Compound, Space group, System, Functional, Remark, Result
amorphous GaZnO_x (Ga/Zn = 2/1), -, "Ga atom (bonded to 5 O; 3.49 Å from the defect) at an O vacancy holding one H (charge -1; as H on metal; the missing O was bonded to 3 Ga; nearest metals Ga at 1.2 Å, Ga at 1.8 Å, Ga at 2.8 Å, Ga at 2.9 Å and Zn at 3.5 Å)", HSE06 on r²SCAN geometries, such values missed their lab check; a learned potential made the glass; metals trap two of the electrons, C_Q(⁷¹Ga) 9.4 MHz
gaseous Nb(NEt2)2, -, name: bis(diethylamido)niobium, binary-encounter-Bethe (BEB) theory on G0W0 levels//ωB97X-D3(BJ), not checked against measurements, peak total electron-impact ionisation cross-section 36.9 Å²; electron energy at the peak of the ionisation cross section 69 eV
rhodium metal, Fm-3m, "random substitution of rhodium by zirconium, 12.0 defects per 100 lattice sites, static lattice, directionally averaged", LDA + Kubo-Greenwood on PBEsol geometries, -, ρ_res 38.2 uOhm cm; ρ_res/c (c = defect concentration) 3.2 μΩ cm per % of sites
"(100) surface of TiN, initially bare, where 1.4 N per nm² are each replaced by 3 F", -, "recoil ejection of TiF2 from the surface, single trajectory, E_recoil = 9.158 eV, TiF2 with its bridging ligands kicked collectively along the outward normal, 4 Ti–N + 4 F–Ti bonds to the surface, Ti depth 1.79 Å below the top atom, cell area 0.71 nm², 0 K", r²SCAN molecular dynamics, -, potential energy change at 137.66 fs 6.91 eV; potential energy change at 171.34 fs 6.88 eV; potential energy change at 207.83 fs 6.75 eV